Simulation summary

scalar-relativistic Hartree-Fock run on an isolated pair of neutral He and Bi atoms, lowest electronic state found, classical scattering by the repulsive part of the potential, by centre-of-mass energy (remark: not checked against measurements) finished: σm at 100 eV = 2.05 Å², σm at 300 eV = 1.04 Å², σm at 1000 eV = 0.437 Å², σm at 3000 eV = 0.172 Å²
rev-vdW-DF2 run on CH2* → CH* + H* on Ru(10-15) (remark: this method missed its lab check) finished: transition-state energy relative to the adsorbed reactant = 0.31 eV
r2SCAN+rVV10 run on HfO2 (Pbcn, SG 60) with titanium at 18.8% of cation sites, cell and ions relaxed to zero stress, single Hf26Ti6O64 SQS cell finished: average QTAIM atomic charge of Ti = 2.38 e, average QTAIM atomic charge of Hf = 2.74 e, average QTAIM atomic charge of O = -1.33 e
r2SCAN+rVV10 run on amorphous HfO2 surface bearing 6.7 OH groups per nm², reaction O-H* + Ru(EtCp)(NC4H4) → O-Ru(NC4H4)* + EtCpH (Ru(EtCp)(NC4H4) = (ethylcyclopentadienyl)(pyrrolyl)ruthenium), simulation cell cross-section 1.19 nm² (remark: one patch of a glass that a learned potential made) finished: dTS(H–C) of the bond formed in the reaction = 1.31 angstrom, dTS(Ru–O) of the bond formed in the reaction = 2.12 angstrom, dTS(O–H) of the bond cleaved in the reaction = 1.32 angstrom, lower bound on the imaginary frequency of the transition state = 1140 cm⁻¹